DFT results

r2SCAN run on Br1 K2 N3 (space group P4/mbm), (102)-oriented surface finished: γ_surf = 0.2 J/m^2
an optimally tuned hybrid (PBE-based) run on As3 Sr2 Zn2 (space group C2/m) finished: tuned short-range Fock exchange fraction α = 24.9 %, position variance ⟨r²⟩ − ⟨r⟩² of the tuning Wannier function = 3.69 Å²
G0W0 from r2SCAN, with the vacuum from r2SCAN run on NdB3O6 (space group C2/c), (10-1) surface (remark: 4f levels left out) finished: depth of the G0W0 quasiparticle conduction band edge below the vacuum level = -0.08 eV, G0W0 ionization potential of the most stable surface = 8.74 eV
HSE06 run on Ag3 Cs1 Se2 (space group C2/m) finished: computed direct gap E_g^dir = 0.99 eV, computed band gap with SOC = 0.94 eV, density ρ = 6.29 g/cm3, formation energy with respect to competing phases = 25 meV/atom
r2SCAN run on Bi15 O24 Sc1 (space group P1), (12-1)-oriented surface finished: γ_surf = 0.2 J/m^2
the study of a defect (r2SCAN, against HSE06's band edges) run on Cd1 Ge2 P4 Zn1 (space group I-4), point defect In_Ge finished: E_f(defect) at E_F = (E_V + E_C)/2 for the most favorable chemical potentials = 0.29 eV, defect formation energy E_f (most stable site, E_F at mid-gap, growth conditions favoring the defect) = 0.29 eV
r2SCAN run on Fe3 Pt4 (space group I4/mmm) finished: net magnetic moment μ = 1.5 Bohr magnetons per atom
r2SCAN+rVV10 run on Si1 Te4 Zn2 (space group I-4) finished: V/N = 29 Å³ per atom